Computed values

[r2SCAN+U] F6FeSb (R-3, no. 148): formation energy per atom = -2.47 eV per atom
[r²SCAN] EuO6Sc2Th (Pmc2_1, no. 26): formation energy per atom = -3.77 eV per atom